Computed values

Crystal; Symmetry; Case; Method; Remark; log₁₀ K_pair at 100 °C (dilute-limit equilibrium ratio of pair concentration to the product of isolated-solute concentrations, all per host atom); log₁₀ K_pair at 400 °C (dilute-limit equilibrium ratio of pair concentration to the product of isolated-solute concentrations, all per host atom)
Mo; Im-3m; complex formed by two interstitial nitrogen atoms, 108-atom host supercell; RPBE on rescaled r2SCAN geometries; "not checked against measurements; the interaction reaches far, so further shells and periodic images may matter; only an order of magnitude, with no vibrational entropy"; 4.5; 2.8